Calculated properties

## GeSiCSn (P3m1), (11-20) surface, 5.6 Å film
PBE+D3 results
remark: doubtful: it includes the strain energy of another functional's geometry
surface formation energy: 1.12 J/m²